DFT results

r²SCAN gives an ordered alloy with C on 1 of 32 Si sites in elemental silicon (Fd-3m) (neutral Si31C supercell, space group I-43m, uniaxial tension along [111], all other stress components relaxed) (remark: past the peak, where the crystal may have given way) a volume change at 13.1% tensile strain of 10.0 %. LAK on r2SCAN geometries gives an O atom (bonded to 2 In and 2 Ga; to 2 In and 1 Ga without the defect; 3.98 Å from the defect) at interstitial H (charge -1; as a hydroxyl; nearest metals Ga at 2.4 Å, Zn at 2.6 Å, In at 2.8 Å, Ga at 3.1 Å and Zn at 3.3 Å) in InGaZnO4 (amorphous) (remark: such values missed their lab check; a learned potential made the glass; metals trap two of the electrons, and in HSE06 such forms are almost never as stable as charge +1; includes a lasting rearrangement of the glass) a ¹⁷O quadrupolar coupling constant C_Q of 2.96 MHz. rev-vdW-DF2 gives SiH2OCH3/TaSi2(10-12) (Si-terminated) (remark: the surface itself rearranges) a shortest adsorbate-to-substrate O–Si bond distance of 1.83 Å, a shortest adsorbate-to-substrate Si–Ta bond distance of 2.57 Å, a d_min(Si_ads-Si_surf) of 2.77 Å, a shortest adsorbate-to-substrate H–Ta bond distance of 1.94 Å, a d(C–H) in the adsorbate of 1.10 Å and a d(C–O) in the adsorbate of 1.46 Å. ωB97X-D3(BJ) gives the transition state for conversion of SiH(CH3)3 and HCOOH into Si(CH3)3(OCHO) and H2 by homogeneous vapor-phase protonolysis (on the singlet surface) an imaginary frequency magnitude of 768 cm^-1, a length of the additional Si-H bond between the two reactants of 2.20 Å, a Mayer bond order of the additional Si–H bond between the two reactants of 0.15 and a Σq_Hirshfeld (atoms of reactant 1) of 0.08 e. HISS gives an O vacancy near the interface of amorphous Al2O3 on bixbyite In2O3(001) (1.9 Å into the amorphous Al2O3 from interface 1, total charge +2, reaction: H in the O vacancy + H on a nearby anion → the vacancy + H2) (remark: one path at one site in one model; not checked against measurements) a forward activation energy of 1.88 eV, a reverse reaction barrier of 0.71 eV and an EFS − EIS of 1.17 eV. PBEsol ΔSCF on r2SCAN+rVV10 geometries gives a surface C atom (bonded to 2 H and Si, and to C of the adsorbate; 1.5 Å below the adsorbate-free surface's top heavy atom) beside reacted CF2 (turned into CHF2 (with H from the slab, on C)) on amorphous SiO2 with 4.1 Si-CH3 per nm² (coverage 0.69 per nm²) (remark: its lab check passed, but had no case like this; one small patch, and a learned potential made the glass; other products may be lower) a C 1s BE (vs. E_vac of the adsorbate-free surface, one-point calibration to experiment) of 289.44 eV. PBEsol predicts that epitaxial Mo strained to the in-plane lattice of Au(110) (remark: the same calculation in r2SCAN+rVV10 missed its lab check on wetting) has a formation energy per atom of monolayer 1 relative to the unstrained bulk metal (negative = wetting) of 2.17 eV, a layer-resolved formation energy per atom, ML 2, relative to unstrained bulk metal of -0.05 eV, a layer-resolved formation energy per atom, ML 3, relative to unstrained bulk metal of -0.14 eV, a change in surface free energy from the first ML at 0 K, with the metal chemical potential set to the bulk metal of 2.94 J m-2, a binding energy per atom of the first monolayer relative to free atoms (positive = bound) of 4.95 eV and an energy cost per atom of placing the first monolayer in the second layer, with the substrate's top layer above it of -1.03 eV. HISS gives O interstitial in amorphous In2O3 (site that at defect charge 0 hosts a peroxo group, with three O–In bonds of 2.21, 2.45 and 2.57 Å from one O and two of 2.18 and 2.23 Å from the other) (remark: a learned potential made the glass; not checked against measurements, and a related check on crystals missed; one site in one model) an Ec − ε(0/−2) of 0.79 eV and an ε(0/−2) − Ev of 2.15 eV. BEEF-vdW on rev-vdW-DF2 geometries gives an ordered monolayer of the phosphonic acid C6H6F9O3P (R-PO(OH)2 → RPO3H* + ½ H2, R = 1H,1H,2H,2H-perfluorohexyl) on bare W(110) substrate (1-molecule cell, 2.83 molecules/nm²) (remark: not checked against measurements) a grafting energy per molecule from the vapour onto the ungrafted surface (favourable when negative) of -2.50 eV and a substrate work function before coating of 5.07 eV. LAK on r2SCAN geometries predicts that a Zn atom (bonded to 4 O; 2.56 Å from the defect) at interstitial H (charge -1; as a hydroxyl; nearest metals Zn at 2.4 Å, Zn at 2.6 Å, In at 2.7 Å, In at 2.7 Å and Zn at 2.8 Å) in amorphous InGaZnO_x (In/Ga/Zn molar ratio 2/1/3) (remark: such values missed their lab check; a learned potential made the glass; it may ionize in a larger cell; metals trap two of the electrons, and in HSE06 such forms are almost never as stable as charge +1; includes a lasting rearrangement of the glass) has a C_Q(⁶⁷Zn) of 14.3 MHz. BEEF-vdW on rescaled rev-vdW-DF2 geometries gives the Ti_Ni defect 3.8 Å beneath the Si-terminated (111) surface of NiSi2 (remark: the same calculation in rev-vdW-DF2 missed its lab check on pure metals; a whole plane shifted sideways, so it may depend on the slab's size) a Ti-for-Ni substitutional energy E_subst (reference states: pure solid Ti, pure ferromagnetic solid Ni) of 1.66 eV. HSE06 on r2SCAN+rVV10 geometries predicts that a freestanding (101)-oriented monoclinic ZrO2 (P21/c) thin film with a thickness of 3 cation layers (before adsorption) (remark: not checked against measurements; it may have no barrier to the lower form; only metastable; the k-mesh can miss a band edge) has an electron affinity measured from the bulk EC to the mean of the two surface vacuum levels of 3.08 eV. rev-vdW-DF2 on r2SCAN+rVV10 geometries predicts that one Ne atom in amorphous SiCN:H with a hydrogen content of 21 at.% (simulation cell Si46N32C26H28) (one cell's bottleneck, 6 Si/3 C/3 N ring, center 0.69 Å from nearest pristine-glass atom, min. contact 2.15 Å (Ne–H)) (remark: not checked against measurements; the glass is a bond-switching model; bonds of the glass change; counted from a lower form of the glass) has an Ea for diffusion (highest transition state on the easiest route through the glass vs. the most stable site) of 2.16 eV. HSE06 on r2SCAN geometries predicts that a Zn atom (bonded to 4 O; to 3 O without the defect; 3.58 Å from the defect) at interstitial H (charge -1; as H on metal; nearest metals In at 1.8 Å, In at 1.9 Å, Zn at 3.1 Å, In at 3.3 Å and Ga at 3.3 Å) in amorphous InGaZnO_x (In/Ga/Zn molar ratio 4/1/1) (remark: such values missed their lab check; a learned potential made the glass; usually not the lowest form at this charge) has a C_Q(⁶⁷Zn) of -18.4 MHz. transition-state theory on rev-vdW-DF2//r2SCAN+rVV10 predicts that the reaction [C6H6N]* + MoOF4 → F* + [C6H6N]MoOF3 at a full inhibitor layer of aniline (bound by aniline + OH* → C6H6N* + H2O; 4.5 per nm²), less one molecule per cell, on amorphous Al2O3 with 7.2 OH per nm² (1.11 nm² cell, gas at 10 Pa) (remark: not checked against measurements; from a constrained structure, not a true saddle; in the adsorbed product the ligand only bridges to the surface; its electronic state is in doubt; one patch of a glass that a learned potential made; the slab has a lower form; with estimated vibrations) has a decadic logarithm of the reverse reaction rate constant, k in s⁻¹, at 400 °C of 11.3. r2SCAN on r2SCAN+rVV10 geometries gives a surface Mg atom (bonded to 5 O, and to O of the adsorbate; 0.1 Å above the adsorbate-free surface's top heavy atom; one of 2 alike) beside reacted HCOOH (split into CHO2 (on Mg) and H (on O)) on clean (100)-oriented MgO surface (coverage 0.71 × 10¹⁴ cm⁻²) (remark: other products may be lower) a Bader effective charge of magnesium in the ground state of 1.69 e, a Bader charge of Mg with the core hole (hole charge included) of 2.29 e and a range of initial-state Mg 2p3/2 core-level shifts among like atoms (max − min) of 0.09 eV. harmonic transition-state theory on optB88-vdW//rev-vdW-DF2 gives the decomposition of surface-bound COOH to surface-bound CO2 and hydrogen adatom on Mo(111) (remark: the same calculation in rev-vdW-DF2 missed its lab check on barriers) a log10(kf/s⁻¹) at 200 °C of 9.0, a log10(kf/s⁻¹) at 300 °C of 9.7, a log10(kf/s⁻¹) at 400 °C of 10.2 and a base-10 logarithm of the per-site reverse rate constant in s⁻¹ at 300 °C and unit coverages of -0.9. RPBE//rev-vdW-DF2 predicts that decomposition of adsorbed CCHCHCHCCHC to adsorbed CHCCHCHCHC and adsorbed atomic carbon on the Rh(211) surface (remark: not checked against measurements) has an energy of reaction with all species adsorbed separately of -0.39 eV. rev-vdW-DF2 predicts that F atom transfer from adsorbed SiF3I to the Si-terminated Mo3Si(110) surface, leaving SiF2I* (remark: not checked against measurements) has an energy of reaction with all species adsorbed separately of -0.96 eV. r2SCAN+rVV10 gives O3 adsorption on hydroxylated hexagonal La2O3(0001), OH coverage 10.0 nm⁻² (molecularly adsorbed at 0.83 per nm²) (remark: not checked against measurements; one of several forms of this termination; the surface is metastable, as it has a lower form) an E_slab+ads − E_slab − E_ads,free of -1.47 eV. HSE06 on r2SCAN+rVV10 geometries predicts that antipolar orthorhombic (Pbca) ZrO2 with Ca on 9.38% of the cation sites and compensating vacancies on 4.69% of the O sites (stress-free, one quasi-random Zr29Ca3O61 cell) (remark: not checked against measurements) has a computed band gap (counting any defect levels) of 5.30 eV. PBEsol ΔSCF on r2SCAN+rVV10 geometries predicts that a C atom (in C12H14Hf; bonded to 3 H and C; 1.1 Å above the adsorbate-free surface's top heavy atom) of the adsorbed product of the step O-H* + O-Hf(MeCp)2(OMe)* → (O)2Hf(MeCp)2* + MeOH (earlier: Hf(MeCp)2Me(OMe) binds at O-H and loses Me as CH4) on hydroxylated monoclinic HfO2(-111), with 2.3 terminal OH and 2.3 bridging OH per nm² (coverage 0.76 per nm²) (remark: its lab check passed, but had no case like this; the product may have lower forms) has a C 1s BE (vs. E_vac of the adsorbate-free surface, one-point calibration to experiment) of 290.19 eV. scalar-relativistic r2SCAN predicts that an isolated Ti⁰–Tl⁰ atom pair (ΔE = E_pair − ΣE_atom, lowest electronic state identified) (remark: not checked against measurements; r2SCAN's free Ti atom has a configuration that isn't the lowest in CCSD(T); lacks spin-orbit coupling, which matters here) has an energy relative to the separated atoms at R = 1 Å of 180.8 eV, an energy relative to the separated atoms at R = 1.1 Å of 119.3 eV, an energy relative to the separated atoms at R = 1.2 Å of 79.86 eV, an energy relative to the separated atoms at R = 1.3 Å of 53.86 eV, an energy relative to the separated atoms at R = 1.4 Å of 36.49 eV and an energy relative to the separated atoms at R = 1.5 Å of 24.77 eV. LDA + Landauer transport predicts that Mo at the Σ11 (113)[1-10] symmetric tilt grain boundary in fcc Cu (substituting for Cu, 3.14 solute atoms per nm²) (remark: the same calculation in r2SCAN missed its lab check on pure metals' clean boundaries; what a magnetic solute adds depends strongly on the functional; the functionals differ on the solute's moment; may not be converged; its magnetic state is unsure) has a ΔRA relative to the clean boundary of 0.893 fΩ m², an area-normalized resistance of 0.956 fΩ m², a mean electron reflection probability of 52.1 % and a G/A (Landauer) of 0.5445 ×10¹⁵ S/m².